Task: estimate the r2SCAN result for BaAg₂P₂ (No. 139).
Answer: ρλ product along the least favorable axis 72.9 ×10⁻¹⁶ Ω m²